Simulation summary

[r²SCAN] ordered SrIn₀.₇₅Ga₀.₂₅ (Pmm2, No. 25): 4p orbital population per Ga atom (occupied states) = 2.8, centre of gravity of the occupied Ga 4p states with respect to the Fermi energy = -1.27 eV